Simulation summary

Within WC, wurtzite CdSe (P63mc) (+1.5% uniaxial strain along [11-20]) is found to have a calculated electronic band gap of 0.4 eV. As measured, unstrained CdSe (P63mc) has a band gap of 1.8 eV (0 K).

Within HSE06, BaHfP2 (R-3m) is found to have a calculated electronic band gap of 0.0 eV.

gallium aluminum nitride (GaAl4N5) (No. 44) was studied in r2SCAN, where its calculated electronic band gap equals 3.7 eV.

Within evGW0@r2SCAN, Sn3SeS5 (No. 156) ((0001) in-plane biaxial strain of +0.75%) is found to have a calculated electronic band gap of 1.9 eV.